Calculated properties

amorphous mixed oxide of indium, gallium and zinc in the atomic proportions 5:1:6, Zn atom (bonded to 4 O; 3.48 Å from the defect) at an O vacancy holding one H (charge +1; as H on metal; the missing O was bonded to 1 In, 1 Ga and 2 Zn; nearest metals Ga at 1.8 Å, Zn at 2.0 Å, In at 2.1 Å, Zn at 2.7 Å and Zn at 3.0 Å)
functional: r2SCAN meta-GGA
remark: such values missed their lab check; a learned potential made the glass
quadrupole coupling C_Q of ⁶⁷Zn: 21.2 MHz
field-gradient asymmetry η: 0.85

bare Mo(110), reaction [C6H17N2Si]* + Mo(C6H6)2 → [C6H17N2Si]Mo(C6H6)* + C6H6 at a full inhibitor layer of bis(dimethylamino)dimethylsilane (bound by SiMe2(NMe2)2 → SiC6H17N2* + ½ H2; 2.0 per nm²), 1.54 nm² cell
functional: optB88-vdW//r2SCAN+rVV10
remark: not checked against measurements; a spectator ligand has slipped on or left its metal; from a constrained structure, not a true saddle
activation barrier (from the adsorbed state): 2.56 eV

amorphous InGaZnO4 with a low mass density of 5.53 g cm⁻³, O atom (bonded to 2 Ga and 1 Zn; 3.26 Å from the defect) at an O vacancy holding one H (charge +1; as H on metal; the missing O was bonded to 1 In, 1 Ga and 1 Zn; nearest metals Ga at 1.7 Å, Zn at 2.0 Å, In at 2.3 Å, Ga at 2.8 Å and Ga at 3.3 Å)
functional: LAK on r2SCAN geometries
remark: such values missed their lab check; a learned potential made the glass; includes a lasting rearrangement of the glass; the sign means little, as η is near 1
quadrupole coupling C_Q of ¹⁷O: -4.18 MHz

CH3 adsorbed on the Ru(10-15) surface
functional: r2SCAN+rVV10//rev-vdW-DF2
remark: the same calculation in rev-vdW-DF2 missed its lab check
adsorption energy (negative if bound): -2.60 eV
formation energy (against CH4(g) and H2(g)): -0.26 eV

TiN(111) fully covered by F atoms sitting where the next N layer would be, bis(cyclopentadienyl)ruthenium adsorbed, surface cell area 0.93 nm², p = 10 Pa
functional: transition-state theory on r2SCAN+rVV10
remark: not checked against measurements
log10 of the equilibrium fractional coverage by the intact molecule, ignoring reactions (250 °C): -8.1

amorphous In-Zn oxide (In:Zn = 1:5), O atom (bonded to 2 In and 3 Zn; to 1 In and 3 Zn without the defect; 2.94 Å from the defect) at an O vacancy (charge 0; the missing O was bonded to 3 In; nearest metals In at 1.8 Å, In at 1.9 Å, In at 2.3 Å, Zn at 3.1 Å and Zn at 3.2 Å)
functional: LAK on r2SCAN geometries
remark: such values missed their lab check; a learned potential made the glass
quadrupole coupling C_Q of ¹⁷O: 2.07 MHz

MgF2(110), reaction Mg(NMe2)* + F* + HNMe2(g) → Mg(NMe2)2* + HF(g) at a top Mg atom (originally bonded to 5 F), periodic surface cell, 1.58 nm² in area
functional: RPBE//r2SCAN+rVV10
remark: not checked against measurements; a state may be metastable
reaction energy of the ligand's uptake: 2.98 eV

[Cu(SO4)2]³⁻ in aqueous solution, linear, singlet, ligand bound by 2 sulfuryl O; ligand, in any protonation state: sulfate
functional: B3LYP-D4/C-PCM with 12 explicit outer waters
mean bond length from Cu to the ligand's sulfuryl O: 1.893 Å
number of hydrogen bonds donated to the outer waters: 0.00
number of hydrogen bonds accepted from the outer waters: 13

layered hexagonal AlN alloyed with Dy (4.17% of the cation sublattice), flat layers imposed, σ = 0, single SQS configuration, Al46Dy2N48
functional: DFT (PBEsol)
remark: not checked against measurements
lattice constant a: 3.331 Å
lattice constant c: 4.196 Å

O-vacancy defect near the interface of an amorphous Al2O3 film on amorphous SiO2, 1.4 Å deep in the a-SiO2 layer measured from interface 2, bonded to 1 Al and 1 Si
functional: r2SCAN meta-GGA
remark: one site in one model; shallow levels aren't counted
stable charge with the Fermi level at the VBM of amorphous Al2O3: 2 e
stable charge with the Fermi level at the CBM of amorphous Al2O3: 0.00 e

transition state of the gas-phase reaction Si(CH3)3(N(CH3)2) + B(OH)(OSiH3)2 → Si(CH3)3(OB(OSiH3)2) + HN(CH3)2, singlet path; second reactant: a molecular model of boron's hydroxyl; surface modeled: silica
functional: ωB97X-D3(BJ)
H-N distance (forming bond): 1.06 Å
H-N Mayer bond order (forming bond): 0.85

amorphous SiO2 with a methylated surface, used as a model of SiOCH, having 2.8 Si-CH3 and 1.4 OH per square nanometer, reaction ethanedithiol → C2H5S2* + H* (by S-H scission, opening one of the surface's Si-O bonds; ethanedithiol = 1,2-ethanedithiol), 1.45 nm² of surface per supercell
functional: rev-vdW-DF2//r2SCAN+rVV10
remark: r2SCAN+rVV10 missed its lab check on barriers; one patch of a glass that a learned potential made; the slab may have a lower form
activation barrier (from the adsorbed state): 1.40 eV
transition-state energy (relative to the separated reactants): 0.62 eV

the aqueous cleavage of the Si-O bond of Si(OH)3-OSiF3 (a cluster model of SiO2) by HF2⁻, 3 further explicit waters, etchant at 1 mol/L, associative path
functional: ωB97M-V/SMD//B3LYP-D4
remark: this method missed its lab check
Gibbs energy barrier at 25 °C (largest rise from the reactants or any minimum reached first): 27.5 kJ/mol
log10 of the Eyring rate per bond in s⁻¹ (25 °C, 1 mol/L of etchant): 8.0
log10 of the second-order Eyring rate constant per bond in L mol⁻¹ s⁻¹ (25 °C, dilute limit): 8.0

a-Si3N4 with 4.3 NH2/nm² and 4.3 NH/nm², reaction Mo(CO)6 → Mo(CO)5* + CO at a full inhibitor layer of acetylacetone (enol) (bound by Hacac + NH2* → C5H7O2* + NH3; 3.4 per nm²), less one molecule per cell,, 1.16 nm² of surface per supercell
functional: r2SCAN+rVV10
remark: not checked against measurements; from a constrained structure, not a true saddle; its edge-sharing tetrahedra may be unusually reactive; one patch of a glass that a learned potential made; the slab has a lower form
transition-state energy (relative to the separated reactants): 1.32 eV
activation barrier (from the adsorbed state): 1.97 eV
shift of the transition-state energy by the inhibitor (inhibited less uninhibited surface, each at its best site): 0.78 eV

Si (space group Fd-3m, cubic), cleavage along a (111) plane doped with Ge at Si sites, 1.95 Ge atoms/nm² (1 per 4 primitive surface cells), charge-neutral supercell, cleaved between atomic layers 2.36 Å apart
functional: PBEsol on rescaled r2SCAN geometries
remark: not checked against measurements
change in the rigid work of separation per Ge atom (from the pure crystal's): -0.18 eV
peak traction (in rigid separation, estimated at r2SCAN's peak opening): 21.0 GPa
relative change in the peak traction (from the pure crystal's, estimated at r2SCAN's peak opening): -1.9 %

SiH3F(ads) → SiH2F(ads) + H(ads) on the Ir(211) surface
functional: harmonic transition-state theory on RPBE//rev-vdW-DF2
remark: it probably has a faster way to split; no saddle was found on the path
log10 of the reaction probability per collision from the gas (300 °C): -3.8

uncovered (110) face of tungsten, surface W atom (bonded to 10 W, and to 2 C of the adsorbate; 0.1 Å above the adsorbate-free surface's top heavy atom; one of 3 alike) beside intact adsorbed thiophene, at a coverage of 0.88/nm²
functional: r2SCAN on r2SCAN+rVV10 geometries
remark: at best metastable, as a reacted form is lower
Bader charge of W (ground state): 0.32 e
Bader charge of W (with the core hole, counting its charge): -0.26 e
range of the initial-state W 4f7/2 shifts over the like atoms (highest less lowest): 0.10 eV

amorphous HfO2 with 6.7 OH/nm², reaction O-H* + HfCp2Me2 → O-Hf(C5H5)2Me* + CH4 (HfCp2Me2 = bis(cyclopentadienyl)dimethylhafnium) at a full inhibitor layer of aniline (bound by aniline + OH* → C6H6N* + H2O; 4.2 per nm²), less one molecule per cell,, 1.19 nm² of surface per supercell
functional: r2SCAN+rVV10
remark: not checked against measurements; one patch of a glass that a learned potential made
transition-state energy (relative to the separated reactants): 1.35 eV
activation barrier (from the adsorbed state): 2.15 eV
shift of the transition-state energy by the inhibitor (inhibited less uninhibited surface, each at its best site): 1.79 eV

MoS2 (2H, freestanding monolayer, 2% biaxial tension) with Nb in place of one Mo atom
functional: rev-vdW-DF2
remark: a lower bound, as the guest's own compounds aren't counted; not checked against measurements
formation energy when neutral (Mo-rich, with Nb from bcc Nb): -0.54 eV
formation energy when neutral (S-rich, with Nb from bcc Nb): -3.18 eV

gas-phase dissociation AlEt3 → AlEt2 + C2H5
functional: B2GP-PLYP-D3(BJ)//ωB97X-D3(BJ)
remark: not checked against measurements
bond dissociation energy at 0 K: 3.20 eV

gas-phase dissociative electron attachment e⁻ + PH2(iPr) → PH2⁻ + iPr
functional: CCSD(T)//ωB97X-D3(BJ)
remark: not checked against measurements
thermochemical threshold energy at 0 K: 1.62 eV

gaseous TiCl3(StBu), name: (tert-butanethiolato)trichlorotitanium
functional: binary-encounter-Bethe (BEB) theory on Hartree-Fock orbitals with an ωB97M-V threshold
remark: not checked against measurements; Hartree-Fock's electronic state may differ from DFT's
total electron-impact ionization cross section at 10 eV: 0.108 Å²
total electron-impact ionization cross section at 12 eV: 0.531 Å²
total electron-impact ionization cross section at 15 eV: 2.56 Å²
total electron-impact ionization cross section at 20 eV: 8.49 Å²
total electron-impact ionization cross section at 30 eV: 16.8 Å²
total electron-impact ionization cross section at 50 eV: 23.7 Å²

amorphous In-Ga-Zn oxide (In:Ga:Zn = 4:2:3), O atom (of a hydroxyl; neighbours Zn at 2.02 Å (which has 5 O), Zn at 2.03 Å (4 O), In at 2.45 Å (6 O); H at 0.973 Å; 0.97 Å from the defect) at interstitial H (charge +1; as a hydroxyl; nearest metals Zn at 2.4 Å, In at 2.5 Å, Zn at 2.5 Å, In at 2.6 Å and In at 2.6 Å), 1 eV broadening, energy scale calibrated to ZnO's measured peak
functional: r2SCAN with a full core hole
remark: not checked against measurements; a learned potential made the glass
peak cross-section of the O K-edge absorption (1st of 2 peaks): 1.18 Mb
peak cross-section of the O K-edge absorption (2nd of 2 peaks): 1.42 Mb

substitutional S on the Ru site at the Σ5(210)[001] symmetric tilt grain boundary of CsCl-type RuAl, GB solute coverage = 0.84 atoms nm⁻²
functional: PBEsol + Landauer transport
remark: the same calculation in r2SCAN missed its lab check on pure metals' clean boundaries; may not be converged
specific resistance added to the clean boundary's: 0.17 fΩ m²
specific resistance: 1.87 fΩ m²
mean electron reflection probability: 71.4 %
Landauer conductance per area: 0.3819 ×10¹⁵ S/m²

a shorted capacitor of tetragonal (P4mm) BaTiO3 (001) between SrO-ended SrMoO3(001) electrodes, 17 cation planes thick, ending in TiO2, cubic perovskite SrMoO3 strained to fit the film, abrupt single-domain model
functional: PBEsol on r2SCAN+rVV10 geometries
remark: the same calculation in r2SCAN+rVV10 missed its lab check; carriers spilled into the film in r2SCAN+rVV10, so barriers and fields reflect a pinned band edge, not the interface; includes any change in the interface's bonding
change in the electron barrier on polarization switching (pointing away from the electrode minus toward it): 0.43 eV

reaction Rh(CH3C(O)CHC(CH2)O)(acac)* → Rh(acac)* + CH3C(O)CHC(CH2)O* on Rh(111) precovered with 2.5 I per nm², 1.57 nm² cell, acac: acetylacetonate
functional: harmonic transition-state theory on r2SCAN+rVV10//rev-vdW-DF2
remark: the same calculation in rev-vdW-DF2 missed its lab check on clean surfaces' barriers; DFT didn't follow the whole path; the slab's lower magnetic state isn't used
log10 of the forward rate constant in s⁻¹ (200 °C): -2.1
log10 of the forward rate constant in s⁻¹ (300 °C): 0.8
log10 of the forward rate constant in s⁻¹ (400 °C): 2.8
log10 of the backward rate constant in s⁻¹ (300 °C, per site at unit coverages): 4.5

gas-phase electron–TeOF4 collision process yielding the TeF4⁺ fragment ion, a neutral O atom and 2 free electrons
functional: ωB97M-V//ωB97X-D3(BJ)
remark: not checked against measurements; unsure, as CCSD(T) disagrees
thermochemical threshold energy at 0 K: 13.83 eV

Al(N)3 dangling-bond defect near the interfaces of Si3N4 with the polar faces of Al0.25Ga0.75N, 0.7 Å into the Al0.25Ga0.75N from interface 1, the metal face, (0001), of Al0.25Ga0.75N against Si3N4, total charge 0, reaction: among the atoms of Al-H + HF, a step that breaks Al-H and N-H and forms H-H
functional: HISS
remark: one path at one site in one model; a more direct path may be much lower; not checked against measurements
energy of the transition state relative to the neutral passivated site alone and HF in the gas: -0.23 eV

one Ca atom on substrate-free monolayer 1H-MoS2 with an isolated O_S point defect in the top S sublayer
functional: RPBE on r2SCAN+rVV10 geometries
remark: not checked against measurements; assumes that the spin changes freely
barrier to pass through the sheet from where it lands (from above): 6.35 eV
barrier to pass through the sheet from where it lands (from below): 5.64 eV

gaseous TeI, name: tellurium monoiodide
functional: CCSD(T)//ωB97X-D3(BJ)
remark: not checked against measurements; probably a little low, as the bonds to iodine come out too short
vertical electron affinity: 2.22 eV
anion vertical detachment energy: 2.34 eV

monoclinic ZrO2 (space group P2_1/c, monoclinic), C_O-V_O pair, charge -1, spin 1/2, on the O site with 4 Zr at a mean 2.21 Å and the O site with 3 Zr at a mean 2.09 Å, about C1 symmetry, nucleus: Zr with 5 O at 2.11 to 2.20 Å and 1 C at 2.12 Å, 4.15 Å from the atom with the most spin
functional: r2SCAN on HSE06 geometries
net spin on the atom (in its Voronoi cell): 0.155 electrons

4H-SiC (space group P6_3mc, hexagonal), V_Si defect, 4H polytype, charge -2, spin 1, on the quasi-cubic site of Si, about Cs symmetry, nucleus: Si with 4 C at 1.82 to 1.91 Å, 3.68 Å from the atom with the most spin, mean of 4 alike
functional: HSE06 hybrid DFT
remark: not fully relaxed
net spin on the atom (in its Voronoi cell): 0.006 electrons
net s spin on the atom (in its PAW sphere): -0.003 electrons
net p spin on the atom (in its PAW sphere): -0.006 electrons
net d spin on the atom (in its PAW sphere): 0.009 electrons